compound; method; remark; rate per path of hopping in the second easiest direction (25 °C) [s⁻¹]; rate per path of hopping in the second easiest direction (100 °C) [s⁻¹]; rate per path of hopping in the second easiest direction (250 °C) [s⁻¹]; rate per path of hopping in the second easiest direction (400 °C) [s⁻¹]
Mn₁ on bare wurtzite ZnO(10-10); transition-state theory on PBEsol with r2SCAN+rVV10's prefactor; "the same calculation in r2SCAN+rVV10 missed its lab check on barriers; the adatom is metastable, as it's lower once it enters or rearranges the surface"; 2.7e-13; 4.2e-08; 0.034; 64
C adatom on Al(110); transition-state theory on r2SCAN+rVV10; "this method missed its lab check on barriers; the prefactor is assumed, and may be tenfold off"; 8.8; 2600; 1.9e+06; 7.9e+07
a single Os adatom on Ru(10-10); transition-state theory on PBEsol; "the same calculation in r2SCAN+rVV10 missed its lab check on barriers; functionals disagree on its spin"; 1.3e-11; 5.6e-07; 0.11; 90
lone O ad-atom directly on InAs(110), with no layer in between; transition-state theory on PBEsol with r2SCAN+rVV10's prefactor; "the same calculation in r2SCAN+rVV10 missed its lab check on barriers; the saddle lies beneath the surface"; 3.6e-14; 7e-09; 0.0076; 17